According to LAK on r²SCAN geometries, an O atom (bonded to 1 In, 1 Ga and 1 Zn; 3.28 Å from the defect) at an O vacancy holding one H (charge +1; as H on metal; the missing O was bonded to 1 In and 2 Zn; nearest metals Zn at 2.0 Å, Zn at 2.2 Å, In at 2.5 Å, Zn at 3.0 Å and In at 3.1 Å) in amorphous phase of In-Ga-Zn-O with 2:1:3 cation stoichiometry (remark: such values missed their lab check; a learned potential made the glass) has a ¹⁷O quadrupole coupling C_Q (eQV_zz/h) of 4.21 MHz. At the rev-vdW-DF2 level, the band of the O-H stretch of hydrogen-bonded OH bonded to Si (the highest in wavenumber of 3 such; one mode per cell) at the reacting site before the step O-H* + O-Hf(C5H5)(NMe2)2* → (O)2Hf(C5H5)(NMe2)* + HNMe2 (earlier: HfCp(NMe2)3 binds at O-H and loses NMe2 as HNMe2) on a-SiO2 terminated by OH at an areal density of 4.1 nm⁻² (simulation cell of 1.5 nm²) (remark: one small patch, and a learned potential made the glass) shows an average bond length for the stretching mode of 0.989 Å. At the ωB97M-V//r²SCAN+rVV10 level, the reaction In* + 3 F* + 3 SiCl4(g) → In vacancy + InCl3(g) + 3 SiFCl3(g) at a top In atom (originally bonded to 6 F) on InF3(01-12) (cell area 1.17 nm²) (remark: r2SCAN+rVV10 missed its lab check on which materials etch) shows an energy change of the overall reaction per etched atom of 1.40 eV. According to rev-vdW-DF2//r²SCAN+rVV10, the etch step HBr(g) → Br (on 3 Ag) + H (on 3 Ag) (HBr breaking its H-Br bond) on clean Ag(111) (cell area 1.15 nm²) (remark: not checked against measurements) has an intrinsic activation energy (relative to the adsorbed reactant) of 0.22 eV, a saddle-point energy relative to the separated reactants of 0.01 eV, an Ea,rev of 0.93 eV and a highest overall barrier between any state and a later state on the energy profile of 0.22 eV. At the r²SCAN+rVV10 level, the reaction Si-N + HCl → Si-Cl + H-N of one molecule with one Si-N bond in SiOCN (amorphous, 11 at% H, model formula Si40O40N18C10H14) (attack at Si bearing 2 O and 2 N, one 1.81 Å bond chosen as representative, leaving N attached to 3 Si with its other bonds 106° and 127° from it) (remark: the glass is a bond-switching model) shows a calculated Eg(Γ) before the molecule arrives of 4.89 eV, a calculated reactant-state energy gap of the cell at the Gamma point (molecule alongside) of 4.86 eV, a calculated HOMO–LUMO gap of the transition-state cell at Γ of 4.49 eV and a calculated Eg(Γ) of the product cell of 4.88 eV. At the PBE0-D3(BJ) level, gaseous GeH3(CF3) shows a Ge-H internuclear separation (center-ligand) of 1.521 Å, a Ge-C internuclear separation (center-ligand) of 2.000 Å, an IAO partial charge of the central Ge atom of 0.45 e and a Bader charge of the central Ge atom of 1.43 e. At the rev-vdW-DF2 level, the reaction Mo(PF2)(PF3)2* → Mo(PF2)(PF3)* + PF3* on Mo(110) (remark: further bonds break past the saddle) shows a dTS(Mo-F), breaking bond of 2.53 Å, a modulus of the imaginary harmonic frequency of the transition structure on a rigid slab of 35 1/cm, a transition-state net Bader charge of the adsorbate of -1.19 e and an E_ZPE(TS) − E_ZPE(IS) of -0.02 eV. According to harmonic transition-state theory on RPBE//rev-vdW-DF2, the reaction SiF2I* → SiFI* + F* on Ni/Si-terminated NiSi(111) has a decadic logarithm of the forward rate coefficient in s⁻¹ at 200 °C of 3.6, a decadic logarithm of the forward rate coefficient in s⁻¹ at 300 °C of 5.1 and a decadic logarithm of the forward rate coefficient in s⁻¹ at 400 °C of 6.2. According to PBE0-D3(BJ), the gas-phase reaction Sb(NEtMe)3 → Sb(NEtMe)2 + NEtMe has a Sb-N bond length to the leaving ligand in the reactant of 2.042 Å, a summed Wiberg-Mayer bond order to the departing ligand of 0.79, a relaxed bond force constant k_relaxed for the bond that dissociates of 249 N/m, a total Bader charge of the departing ligand in the reactant complex of -0.53 e and an electronic dissociation energy to frozen fragments of 256 kJ/mol. At the CCSD(T)//PBE0-D3(BJ) level, the gas-phase reaction HfCl3 → HfCl2 + Cl (remark: not checked against measurements) shows a reaction enthalpy at 298 K of 487.8 kJ/mol. At the PBEsol with a finer k-mesh on r²SCAN+rVV10 geometries level, the TiN/Al0.67Sc0.33N/TiN stack in short circuit ((0001)-oriented wurtzite film, Ti-terminated (111) electrodes) (8 cation planes thick, ordered alloy with zigzag chains of the rarer cation, rock-salt TiN strained to fit the film, abrupt single-domain model, with 1 N added for each outermost cation at its top interface, polarized away from the top interface) (remark: not checked against measurements; the electrode is strained by up to 5.6%; an electrode reconstructed; includes any change in the interface's reconstruction) shows an excess-N formation energy E_f relative to the stoichiometric interface (μN from N2 at 0 K, uncorrected) of -0.63 eV per N added. According to r²SCAN, an O atom (bonded to 1 Ga and 3 Zn; 3.76 Å from the defect) at an O vacancy (charge 0; the missing O was bonded to 1 In, 1 Ga and 2 Zn; nearest metals Ga at 1.5 Å, Zn at 1.7 Å, In at 2.3 Å, Zn at 2.6 Å and Zn at 3.3 Å) in amorphous InGaZnO4 (remark: not checked against measurements; a learned potential made the glass; with the core hole its sign may differ) has an initial-state O 1s core-level binding energy shift relative to the O average in the defect-free film of 0.27 eV and an O 1s BE shift (initial state only, same atom, defective minus pristine) of 0.00 eV. According to r²SCAN+rVV10, a free-standing (100) film of 6 cation layers cut from θ (C2/m) Al2O3 (indexed on a 11.8 × 2.9 × 5.6 Å cell, at +2% biaxial strain, bare) (remark: not checked against measurements) has an average cation Bader charge in cation layer 1 from the surface (averaged over both surfaces) of 2.50 e, an average cation Bader charge in cation layer 2 from the surface (averaged over both surfaces) of 2.51 e and an average cation Bader charge in cation layer 3 from the surface (averaged over both surfaces) of 2.51 e. According to rev-vdW-DF2, Mo3 cluster on H-terminated Si(110) (one H per top Si atom) (lowest-energy configuration found, surface reaction allowed) (remark: the same calculation in r2SCAN+rVV10 missed its lab check; it reacts with the surface, and a lower structure may well be missing) has a −E_form per atom of the adsorbed cluster, relative to isolated adatoms (positive = stable) of 0.87 eV, a per-atom energy with the bulk metal as zero of 2.19 eV and a per-atom atomisation energy of the adsorbed cluster into gas-phase atoms, leaving the clean slab of 4.57 eV. At the LDA level, rutile-phase TiO2 containing 1 Mg in place of Ti and 1 vacant O site per 8 formula units ((001) epilayer, +2% biaxial strain, most stable atomic arrangement identified, sp. gr. Cm) (remark: not checked against measurements) shows a strain-induced energy change ΔE from the zero-stress state of 23.4 meV per formula unit and an avg. in-plane stress (tensile +, compressive −) of 5.8 GPa. At the r²SCAN-D4//ωB97X-D3(BJ) level, the gas-phase ion-pair formation e⁻ + AuMe(C2H4) → AuMe⁻ + C2H4⁺ + e⁻ (remark: not checked against measurements) shows a thermochemical threshold at 0 K of 10.80 eV. According to DD-r²SCAN, the silicon-nitrogen pair (Si_Hf–N_O) in HfZrO4 (No. 7) (ordered alloy, lowest-energy configuration for each charge state) (remark: its two charges lie on unlike sites or axes; not checked against measurements) has an E(3+/2+) - E_VBM of 2.35 eV, a pressure coefficient of the (+3/+2) transition level relative to the valence band maximum of 27 meV/GPa and a pressure coefficient of the energy separation from the (+3/+2) level up to the CBM of -13 meV/GPa. At the HSE06 ΔSCF on r²SCAN geometries level, an O atom (neighbours Zn at 2.05 Å (which has 4 O), In at 2.06 Å (4 O), In at 2.16 Å (6 O), In at 2.24 Å (5 O)) in amorphous oxide of In and Zn in the atomic ratio 2:1 (quenched structure 1, no defects) (remark: not checked against measurements; a learned potential made the glass) shows a XPS chemical shift ΔEb of the O 1s level relative to its mean in the defect-free film of 0.34 eV. According to r²SCAN+rVV10, Pt_6/ZnO(10-10) (wurtzite, bare surface) (remark: this method missed its lab check; reactions weren't searched for, so a lower one may exist) has an energy of the configuration with broken surface bonds relative to the lowest-energy intact one of -0.26 eV. At the PBEsol on r²SCAN geometries level, tungsten hopping between interstitial positions in V2N (No. 162) (remark: not checked against measurements) shows an energy cost of the true interstitial over the most stable form, where it replaces a host atom on its site of 0.68 eV. According to r²SCAN, an O atom (bonded to 3 In; 3.62 Å from the defect) at interstitial H (charge +1; as a hydroxyl; nearest metals In at 2.5 Å, In at 2.7 Å, Ga at 2.7 Å, In at 2.8 Å and In at 2.9 Å) in amorphous In-Ga-Zn oxide (In:Ga:Zn = 10:1:1) (remark: such values missed their lab check; a learned potential made the glass; includes a lasting rearrangement of the glass) has a ¹⁷O quadrupole coupling C_Q (eQV_zz/h) of 3.58 MHz and an EFG asymmetry parameter η of 0.55. According to PBEsol + Boltzmann transport with a constant mean free path, La3V2N6 (No. 139) (r²SCAN geometry) (remark: the same calculation in r2SCAN missed its lab check; so anisotropic that a polycrystal's value can lie far from the mean) has an apparent carrier conc. n_Hall at 295 K (from magnitude of avg. RH) of 0.458 ×10²² cm⁻³ and a Hall-effect mobility at 295 K per nm of carrier mean free path of 4.59 cm² V⁻¹ s⁻¹. According to r²SCAN, Cl at the Cu Σ3 (111)[1-10] symmetric tilt GB (fcc) (1 solute atom per 0.66 nm²) (remark: not checked against measurements) has a free surface segregation energy E_seg (bulk Cu substitutional reference, most stable site on either fracture surface, exothermic negative) of -3.81 eV. According to LC-ωPBE-D3(BJ)/SMD//B3LYP-D4 with no outer waters, the aqueous equilibrium [Ba(H2O)9]²⁺ + C2H4NO2⁻ ⇌ [Ba(C2H4NO2)(H2O)8]⁺ + H2O (ligand, in any protonation state: glycinate) (remark: the same calculation in ωB97M-V/SMD missed its lab check; the method's mean absolute error on like measurements is 8.8 log units) has a log K for binding at 25 °C of 1.9.